Simulation summary

## Mg$_5$S$_4$Br$_2$ in P3m1, non-spin-polarized
r²SCAN+rVV10 results
volume: 20.6 Å³ per atom

## RbEu2Ta3O10 in P4/mmm
r²SCAN+U, with Eu²⁺ and U = 5 eV results
r2SCAN+U energy of the lowest unoccupied 4f state: 12.8 eV
uppermost filled 4f level position calculated with r2SCAN + Hubbard U: 2.0 eV